compound & space group & theory & net magnetic moment μ [μB/atom] \\
\hline
YIr$_{2}$B & No. 180 & DFT-PBE & 0.00 \\
MgHgSiS$_{4}$ & No. 82 & DFT-r2SCAN & 0.00 \\
Li$_{2}$Ga & No. 63 & DFT-PBE & 0.00 \\
Ti6BiSb & R-3 & DFT-PBE & 0.00 \\